Simulation summary

Task: estimate the r2SCAN+U result for NiCuNaF6 (Pc).
Answer: volume 11.7 Å³ per atom

Q: What does HSE06 give for CsH4F5 (I41/a)?
A: The calculated least direct gap is 9.66 eV.

Task: estimate the GGA-PBEsol result for Hf2ThYN5 (Cm).
Answer: volume 14.7 Å³ per atom

Task: estimate the PBEsol+DMFT at 600 K result for BaVS3 (Cmc21) (double counting: following, kelvin: 600).
Answer: magnetic ions' share of the states at the poorer edge of that gap 0.0 %

Q: What does r²SCAN give for the (0001) surface of HfIr2Sn2Sb (R3m)?
A: The surface energy is 0.61 J/m².

Q: What does the free ion's multiplets give for U2CN (R-3m)?
A: The free f ion's effective moment at 300 K is 3.7 μB.

Q: What does r²SCAN give for Ni2LiSi2 (P-3m1)?
A: The formation energy is -0.46 eV per atom.

Task: estimate the r2SCAN+U result for MnSnF6 (Fm-3m).
Answer: largest atomic moment 4.27 μB, magnetisation 0.00 T and lead of parallel spins over the best other order -7.4 meV per magnetic atom

Task: estimate the r2SCAN+rVV10 result for Au3TlI4 (P-1).
Answer: energy above competing phases 39 meV/atom

Q: What does r²SCAN give for InKO2 (R-3m)?
A: The volume is 14.5 Å³ per atom.

Q: What does r²SCAN give for Cr2LiF6 (P42nm)?
A: The magnetic moment is 0.78 μB per atom.

Task: estimate the r²SCAN result for GaCo8Fe4Ge3 (Pm-3m).
Answer: volume 11.5 Å³ per atom